| crystal | system | theory | remark | result |
|---|---|---|---|---|
| elementary step NH* → H* + N* on NH/Ru(101̄5) (8.9 NH nm⁻² preadsorbed) | periodic surface cell of 1.35 square nanometres | harmonic transition-state theory on RPBE//rev-vdW-DF2 | the layer rearranges into a higher form than its reference, and a lower one may exist | log10(kf/s⁻¹) at 200 °C 5.1; log10(kf/s⁻¹) at 300 °C 6.5; log10(kf/s⁻¹) at 400 °C 7.6; log10 kb (s⁻¹ per site, unit coverages) at 300 °C 5.7 |
| MoO₂I₂* → MoOI₂* + O* on Mo(110) precovered with 5.3 I/nm² | periodic surface cell of 1.12 square nanometres | harmonic transition-state theory on r²SCAN+rVV10//rev-vdW-DF2 | the same calculation in rev-vdW-DF2 missed its lab check on clean surfaces' barriers; the layer rearranges into a higher form than its reference, and a lower one may exist; the barrier may be too high, as the path starts above the reactants' lowest state; may be too fast, as any rise to the separated fragments isn't counted | log10(kf/s⁻¹) at 200 °C 1.3; log10(kf/s⁻¹) at 300 °C 3.3; log10(kf/s⁻¹) at 400 °C 4.7 |
| reaction Rh(C2H4)2(Cp)* → Rh(C2H4)2* + (Cp)* on Rh(211) precovered with 1.7 (Cp) per nm² | periodic surface cell of 1.78 square nanometres | harmonic transition-state theory on rev-vdW-DF2 | this method missed its lab check on clean surfaces' barriers; the layer rearranges into a higher form than its reference, and a lower one may exist; an adsorbate's ring lies on the surface, and has nearly left its metal; an adsorbed state may be short-lived; the saddle has no imaginary mode on a rigid slab; the search may have missed a lower arrangement of the layer; the saddle is mainly another motion than the bond's breaking; may be too fast, as any rise to the separated fragments isn't counted | log10(kf/s⁻¹) at 200 °C 10.2; log10(kf/s⁻¹) at 300 °C 10.7; log10(kf/s⁻¹) at 400 °C 11.0 |
| CH₃CH₂OH* + Cl* → CH₃CH₂O* + HCl* on Ir(111) (7.8 Cl/nm² precoverage) | periodic surface cell of 1.03 square nanometres | harmonic transition-state theory on rev-vdW-DF2 | this method missed its lab check on clean surfaces' barriers; the layer rearranges into a higher form than its reference, and a lower one may exist; the barrier may be too high, as the path starts above the reactants' lowest state; the search may have missed a lower arrangement of the layer | log10 k_fwd (s⁻¹ per site, unit coverages) at 200 °C 0.0; log10 k_fwd (s⁻¹ per site, unit coverages) at 300 °C 2.2; log10 k_fwd (s⁻¹ per site, unit coverages) at 400 °C 3.8; log10 kb (s⁻¹ per site, unit coverages) at 300 °C 8.4 |